gaseous Mo(CO)3(PMe3) (name: tricarbonyl(trimethylphosphine)molybdenum) was studied in ωB97M-V//ωB97X-D3(BJ), where its ΔE for cation relaxation from the neutral equilibrium structure equals -0.41 eV and its energy of the relaxed anion relative to the anion at the neutral geometry equals -0.07 eV.
An In atom (bonded to 5 O; 3.45 Å from the defect) at an O vacancy holding one H (charge -1; as H on metal; the missing O was bonded to 1 In and 2 Ga; nearest metals Ga at 1.9 Å, Ga at 2.0 Å, In at 2.2 Å, In at 3.1 Å and Ga at 3.2 Å) in a-InGaO (In:Ga = 1:1) was studied in HSE06 on r2SCAN geometries (remark: such values missed their lab check, which had only other elements; a learned potential made the glass; it may ionize in a larger cell; metals trap two of the electrons, and in HSE06 such forms are almost never as stable as charge +1), where its ¹¹⁵In quadrupolar coupling constant C_Q equals -270 MHz.
loss of one H atom from adsorbed CHCHCH to the surface, forming CHCHC* and H*, on Si-terminated WSi₂(112) in the tetragonal phase was studied in rev-vdW-DF2 (remark: this method missed its lab check), where its transition-state energy relative to the adsorbed reactant equals 0.81 eV.
Within r2SCAN (VASP), Ag on Al's site at the coherent twin boundary on (111) in Al (Fm-3m) (relative to its site in the bulk) (remark: not checked against measurements) is found to have a segregation energy in a hexagonally stacked layer 0.0 Å from the fault centre of -0.006 eV, a site energy at 2.3 Å from the fault center (cubic stacking) of 0.040 eV, a site energy at 4.6 Å from the fault center (cubic stacking) of -0.011 eV and a site energy at 6.9 Å from the fault center (cubic stacking) of -0.002 eV.
Within scalar-relativistic r2SCAN, a neutral Al atom interacting with a neutral Ge atom in vacuum (lowest electronic state found, relative to the separate atoms) (remark: not checked against measurements) is found to have an E_int at R = 0.2 Å of 7954.8 eV, an E_int at R = 0.25 Å of 4995.1 eV, an E_int at R = 0.3 Å of 3267.0 eV, an E_int at R = 0.35 Å of 2208.9 eV, an E_int at R = 0.4 Å of 1541.4 eV and an E_int at R = 0.45 Å of 1112.2 eV.
Within r2SCAN+rVV10, CO adsorbed on fluorinated monoclinic HfO2(-111), with 18.3 F per nm² (coverage 0.76 per nm², intact) (remark: the surface is metastable, as it has a lower form) is found to have a Q_Bader(adsorbate), net of 0.06 e and an adsorption-induced vacuum level shift of -0.23 eV.
Within DD-PBE0 on HSE06 geometries, Hᵢ–v_O in baddeleyite (zirconium oxide) (charge -2, spin 1/2, on the O site with 4 Zr at a mean 2.21 Å, about C1 symmetry, nucleus: Zr with 6 O at 2.08 to 2.27 Å, 3.44 Å from the atom with the most spin) is found to have a Voronoi spin population of the atom of 0.125 electrons.
Within HISS, substitutional N at the O site in a-InGaZnO with In:Ga:Zn = 1:4:1 (at an O site originally bonded to Zn at 1.96 Å, Zn at 1.98 Å, Ga at 2.02 Å, In at 2.17 Å, Fermi level at the conduction band minimum, against ½N2 and ½O2) (remark: a learned potential made the glass; not checked against measurements, and a related check on crystals missed; one site in one model; includes a lasting rearrangement of the glass) is found to have a formation energy of the defect in the +1 charge state of 6.20 eV.
Mg2Hg (Pnma) (r2SCAN structure, axes b < a < c) was studied in LAK, where its average carrier speed at the Fermi level equals 10.8 ×10⁵ m/s.
Within DFT-PBEsol, La5Pb3P (P63/mcm) (r2SCAN structure) (remark: its Fermi surface is small, so slight doping could change this greatly) is found to have a Sharvin conductance per unit area through the (0001) plane of 0.0569 ×10¹⁵ S/m², a Sharvin conductance per unit area through the (101̄0) plane of 0.0400 ×10¹⁵ S/m², a Sharvin conductance per unit area through the (112̄0) plane of 0.0402 ×10¹⁵ S/m² and a Sharvin conductance per unit area through the (101̄1) plane of 0.0528 ×10¹⁵ S/m².
Within DD-RSH-CAM, the point defect Hᵢ in CuAu-I Ga₀.₅Al₀.₅As (an ordered alloy) (remark: a lower state may be missing; this method missed its lab check) is found to have a (+/-) transition level above the valence band of 0.94 eV and a (+/-) transition level below the conduction band of 1.10 eV.
A C atom (bonded to H and 2 C, and to O of the surface) of intact adsorbed aniline on Ir(111), with a quarter layer of O in fcc hollows (2×2) (coverage 0.98 per nm²) was studied in RPBE ΔSCF on r2SCAN+rVV10 geometries (remark: its lab check passed, but had no case like this; a bond of the surface opens), where its C 1s BE (vs. E_F, one-point calibration to experiment) equals 285.65 eV.
the gas-phase reaction Si(CH3)2(N(CH3)2)2 + cyclo[OSiH2OSiH2OSiH2] → Si(CH3)2(N(CH3)2)(OSiH2OSiH2OSiH2N(CH3)2) (second reactant: a molecular model of a siloxane ring of three Si; surface modeled: silica) was studied in r2SCAN-D4//ωB97X-D3(BJ) (remark: not checked against measurements), where its enthalpy of activation at 298 K (singlet pathway, from separated reactants) equals 53.9 kJ mol⁻¹.
Butanethiol adsorbed on Si0.5Ge0.5(100), with OH on each dimer's Si and H on its Ge, on alternate sides of the row (1.22 nm² cell, gas at 10 Pa) was studied in transition-state theory on rev-vdW-DF2//r2SCAN+rVV10 (remark: not checked against measurements; one random arrangement of the alloy), where its common logarithm of the fraction of sites occupied by the intact molecule at equilibrium at 250 °C, disregarding reactions equals -7.8.
aqueous [Zn(OH)3(H2O)]⁻ (distorted tetrahedral, singlet) was studied in B3LYP-D4/C-PCM with no outer waters, where its oxygen–hydrogen bond length for the most positive hydrogen equals 0.971 Å, its ZPVE equals 156.0 kJ mol⁻¹ and its CN(Zn) equals 4.
An O atom (bonded to 2 In and 1 Ga; to 1 In, 1 Ga and 1 Zn without the defect; 2.98 Å from the defect) at an O vacancy holding one H (charge +1; as H on metal; the missing O was bonded to 2 In and 1 Zn; nearest metals Zn at 2.1 Å, In at 2.1 Å, In at 2.1 Å, Ga at 3.0 Å and Zn at 3.5 Å) in amorphous InGaZnO4 (cooled at 3 K/ps) was studied in DFT-r2SCAN (remark: not checked against measurements; a learned potential made the glass; without the cell's charged background, about 0.2 eV higher per unit of positive charge; with the core hole its sign may differ), where its O 1s BE shift (initial state only) vs. mean O BE of the defect-free film equals 0.15 eV and its initial-state chemical shift of the O 1s XPS binding energy from the same atom's defect-free value equals 0.25 eV.